Computed values

Formula & Symmetry & Case & Functional & Result \\
\hline
pyrochlore Hf$_{2}$La$_{2}$O$_{7}$ & - & - & LDA & formation enthalpy -3.88 eV atom⁻¹ \\
Y6CoBi2 & Imm2 & - & r²SCAN+rVV10, for the best-conducting or the mean polarisation & energy of the lowest-lying plasmon mode for the most conducting or the mean polarization 13.44 eV \\
MgZn$_{2}$Te$_{3}$ (magnesium zinc telluride) & #44 & temperature: 300 & Boltzmann equation in the hybrid HSE06 & average lattice thermal conductivity at 300 K from the Boltzmann transport equation (HSE06) 13.50 W/m·K; lowest directional lattice thermal conductivity at 300 K from the Boltzmann transport equation with HSE06 13.06 W/m·K; max/min LTC anisotropy at 300 K (DFT-HSE06 + BTE) 1.09; average phonon linewidth-to-frequency ratio at 300 K from the Boltzmann transport equation with HSE06 1.01 %; relative weight of the Wigner coherence term in κ$_{lat}$ at 300 K (BTE with the HSE06 hybrid functional) 0.62 % \\
FPSrZn & #129 & - & phonons at Γ and the response to a field (r²SCAN) & AMSET input static dielectric constant ε$_{0}$ 15.0; polar phonon effective energy ħω_eff 38 meV \\
SrCu3As2 & C2/m & - & Meep, on r²SCAN & extinction ratio of the wire-grid polariser at a wavelength of 365 nm 24.9 dB; WGP transmittance at 365 nm 65 % \\
In$_{5}$Te$_{3}$ (indium telluride) & #63 & - & r²SCAN+rVV10 & mean interband contribution to Im ε between 800 and 2500 nm 27.1; mean absorption cross section per unit volume of a small sphere in water at wavelengths from 700 to 1350 nm 2.9 μm² per μm³; mean absorption cross section per unit volume of a small sphere in water at wavelengths from 400 to 700 nm 9.4 μm² per μm³ \\
Ti2Ni-type Mg$_{2}$Pd & - & - & r²SCAN & elastic shear modulus 32 GPa; E-modulus 84 GPa \\
In$_{4}$S$_{8}$Sb & #8 & - & r²SCAN, from the Fermi surface & average plasma frequency ω$_{p}$ 0.81 eV \\
Cu3ZnV4O14 & P1 & - & r²SCANh & magnetic moment 0.05 μB per atom \\
wurtzite ILi & - & - & AMSET without the carriers' screening of phonons (r²SCAN's bands fitted to HSE06's, with spin-orbit coupling) & ratio of POP to total scattering rate for holes in the pristine crystal at T = 600 K 90 %; AMSET peak σS² along the most favorable axis divided by σS² along the least favorable axis at equal p-type doping and 600 K 1.1; p-type PF_max (AMSET, best axis, 600 K) 4.6 μW/(cm K²); AMSET electrical conductivity at 600 K for a hole concentration of 10¹⁹ cm⁻³ 4 S/cm; AMSET carrier mobility at a p-type doping level of 10¹⁹ cm⁻³ and T = 600 K 3 cm² V⁻¹ s⁻¹ \\
intermetallic SrAu$_{2}$Ga$_{2}$ & #129 & - & r²SCAN & average volume per atom 21.4 A^3/atom \\
Ag$_{2}$FeGeSe$_{4}$ & #31 & - & r²SCAN & attenuation length at a wavelength of 30.4 nm from time-dependent DFT 38.9 nm; attenuation length at a wavelength of 58.4 nm from time-dependent DFT 18.9 nm; TDDFT reflectance at 30.4 nm 0.20 %; TDDFT reflectance at 58.4 nm 4.4 % \\
CaPbTe$_{2}$ (calcium lead telluride) & #166 & (10-14) surface & r²SCAN & surface energy γ 0.27 J m⁻² \\
SrLuCuSe$_{3}$ (strontium lutetium copper selenide) & #63 & - & r²SCAN & average volume per atom 23.8 A^3/atom \\
MgIn$_{2}$Ge$_{2}$ (magnesium indium germanide) & #127 & (111) surface & r²SCAN+rVV10 & surface energy γ 0.51 J m⁻² \\
RbCuBr$_{2}$ (rubidium copper bromide) & #63 & (130) surface & r²SCAN+rVV10 & surface energy γ 0.20 J m⁻² \\
intermetallic Sc$_{2}$Pt$_{4}$Al$_{3}$(151) & #64 & - & r²SCAN & WF 4.31 eV \\
intermetallic Sc$_{4}$PdZn$_{3}$ & #123 & - & a learned potential, harmonic, on a structure that the potential relaxed and DFT didn't & lowest zone-center optical phonon frequency (MLIP, imaginary shown as negative) 81 1/cm; maximum phonon frequency at Γ from a machine-learned interatomic potential (no NAC) 247 1/cm; lowest phonon frequency at cell-doubling wavevectors from a machine-learning potential (negative if imaginary) 42 1/cm; imaginary soft-mode frequency from an ML potential (most negative value, 0 if none) 0 1/cm; upper limit of the phonon spectrum predicted by an ML potential 266 1/cm; ⟨ω$_{ph}$⟩ (ML potential) 154 1/cm \\
hexagonal Ni6TmSi4 & No. 187 & - & r²SCAN & ρ 7.78 g cm⁻³; ΔE vs. competing phases -4 meV/atom; N(E$_{F}$) 0.48 per eV per atom \\
intermetallic Fe$_{3}$Co$_{2}$ & #166 & - & r²SCAN & elastic shear modulus 106 GPa; E-modulus 270 GPa \\
RbLa$_{3}$Te$_{4}$ (rubidium lanthanum telluride) & #194 & - & r²SCAN+rVV10 & K$_{0}$ 39 GPa \\
Ga4SnSb2Te & I-42m & - & QSGW & calculated band gap E$_{g}$ 0.81 eV \\
RbZnAuS$_{2}$ (rubidium zinc gold sulfide) & #66 & temperature: 300 & r²SCAN & largest eigenvalue of κ$_{lat}$ (r2SCAN, phonon BTE, T = 300 K) 1.15 W/m·K; average lattice thermal conductivity κ$_{L}$ at 300 K without isotope scattering (Boltzmann transport equation, r2SCAN) 0.84 W/m·K; Γ$_{4ph}$/Γ$_{total}$ of heat-carrying phonons at 300 K (r2SCAN, BTE) 20.6 %; r2SCAN BTE mean free path Λ$_{50}$ at 50% thermal conductivity accumulation at 300 K 4.2 nm; a-axis lattice thermal conductivity at 300 K (r2SCAN, phonon BTE) 0.99 W/m·K; b-axis lattice thermal conductivity at 300 K from the Boltzmann transport equation with r2SCAN 0.36 W/m·K \\
Cu$_{5}$S$_{4}$ (copper sulfide) & #121 & - & linear response in r²SCAN & λ$_{e}$-ph 0.32 \\
CuIn$_{3}$P$_{2}$Te$_{2}$ & #115 & - & Boltzmann equation in r²SCAN+rVV10 & relative coherence contribution to the lattice thermal conductivity at 300 K (BTE, r2SCAN) 0.46 %; max-to-min anisotropy ratio of the phonon thermal conductivity at 300 K from r²SCAN BTE calculations 1.58; lattice thermal conductivity along the least conductive direction at 300 K (BTE, r2SCAN) 7.88 W/m·K; mean fractional phonon linewidth at T = 300 K from r²SCAN Boltzmann transport calculations 0.80 %; average κ$_{lat}$ (r2SCAN+vdW, 300 K) 10.93 W/m·K \\
PbTe$_{2}$ (lead telluride) & #140 & - & r²SCAN+rVV10, for the best-conducting or the mean polarisation & photon energy at which the interband ε$_{2}$ reaches 1 for the best-conducting or the mean polarization 0.31 eV \\
Ge4TeS3 & P-1 & (-112) surface & r²SCAN+rVV10 & surface energy γ 0.29 J m⁻² \\
Ge(TeO3)2 & P21/c & temperature: 300 & HSE06 & c-axis lattice thermal conductivity at 300 K from the Boltzmann transport equation with HSE06 7.05 W/m·K \\
Ca$_{6}$Cr$_{2}$HN$_{6}$ & #148 & - & r²SCAN & ρ 3.35 g cm⁻³; ΔE vs. competing phases -15 meV/atom; cohesion energy 4.46 eV atom⁻¹ \\
Sr$_{3}$CdIrO$_{6}$ (strontium cadmium iridium oxide) & #167 & (12-32) surface & r²SCAN & surface energy γ 1.18 J m⁻² \\
monoclinic AsFeO$_{4}$ & #14 & - & HSE06, on the structure from r²SCAN+U, of the electrons alone, at long wavelengths & birefringence Δn 0.042; RI 1.929 \\
In$_{2}$SnTe (indium tin telluride) & #122 & - & HSE06 & HSE06 BTE lattice thermal conductivity κ$_{L}$ in the best-conducting direction at 300 K 4.13 W/m·K \\